{"formula": "ordered RaSrSi₀.₅Ge₀.₅", "sg": "P-4m2", "xc": "DFT-r2SCAN", "calculated direct band gap [eV]": 0.296}
{"formula": "ordered GaP₀.₂As₀.₄Sb₀.₄", "sg": "I-4m2", "xc": "DFT-PBEsol", "lowest optical-branch frequency at the BZ center (negative for an imaginary mode) [cm⁻¹]": 49.07}
{"formula": "SiSe", "sg": "Cmc2₁", "xc": "MACE-MPA-0 (machine-learned potential)", "remark": "doubtful: it includes the strain energy of another functional's geometry", "formation energy per atom [eV/atom]": -0.27}
{"formula": "ordered Mg₀.₂₅Cd₀.₂₅Zn₀.₅S", "sg": "R3m", "case": "biaxially strained by +1.5% in the (0001) plane", "xc": "DFT (LDA)", "electron band mass [m_e]": 0.16}
{"formula": "Mo₂NbS₄Se₂", "sg": "P3m1", "xc": "rev-vdW-DF2", "formation energy per atom [eV/atom]": -0.93}
{"formula": "PbGaIO₆", "sg": "P312", "xc": "DFT-PBEsol", "formation energy per atom [eV/atom]": -1.13}
{"formula": "Mg₄La₂PtZn intermetallic", "sg": "Amm2", "xc": "DFT-PBEsol", "density of states within about 0.2 eV of the Fermi energy [states/eV per atom]": 0.632, "shear modulus (VRH average) [GPa]": 27.21, "Young's modulus E in the Hill approximation [GPa]": 70.08, "Hill-averaged Poisson ratio": 0.288, "longitudinal sound velocity vl (polycrystalline) [km/s]": 4.013, "isotropic aggregate VS [km/s]": 2.191}
{"formula": "gold indium antimonide (Au₄In₃Sb)", "sg": "P2/c", "xc": "DFT (LDA)", "remark": "doubtful: it includes the strain energy of another functional's geometry", "total-energy difference E − E(ordered I4/mmm) [meV/atom]": -80.64}
{"formula": "HfTaAl", "sg": "P63/mmc", "xc": "WC", "density of states within about 0.2 eV of the Fermi energy [states/eV per atom]": 0.386, "shear modulus (VRH average) [GPa]": 77.80, "Young's modulus E in the Hill approximation [GPa]": 199.8, "elastic stiffness coefficient c11 [GPa]": 268.1, "elastic stiffness coefficient c12 [GPa]": 125.4, "elastic stiffness coefficient c13 [GPa]": 62.49}
{"formula": "Ir3Co4Ru", "sg": "Cm", "xc": "PET-OMat-S (machine-learned potential)", "formation energy per atom [eV/atom]": 0.06}
{"formula": "tantalum tungsten germanide (Ta₂WGe₂)", "sg": "P4/mbm", "xc": "WC", "density of states within about 0.2 eV of the Fermi energy [states/eV per atom]": 0.539}
{"formula": "CrFe₂Ni₉ intermetallic", "sg": "P4/mmm", "xc": "HISS", "magnetization M [Bohr magnetons per atom]": 1.40}